Crystal & Space group & Theory & Result \\
\hline
Rh$_{3}$B & No. 44 & DFT (r2SCAN) & Im ε$_{inter}$ at ħω = 3 eV 13; Im ε$_{inter}$ at ħω = 5 eV 6.3 \\
FeCo$_{7}$ & No. 123 & DFT (r2SCAN) & Im ε$_{inter}$ at ħω = 0.5 eV 55; Im ε$_{inter}$ at ħω = 0.75 eV 38; Im ε$_{inter}$ at ħω = 1 eV 26; Im ε$_{inter}$ at ħω = 1.25 eV 25; Im ε$_{inter}$ at ħω = 1.5 eV 22; Im ε$_{inter}$ at ħω = 2 eV 22 \\